Computed values

SrCu3Ga2 in No. 63 by r²SCAN => average Bader volume of Sr 19.6 Å3, average Bader volume of Cu 17.3 Å3, average Bader volume of Ga 17.0 Å3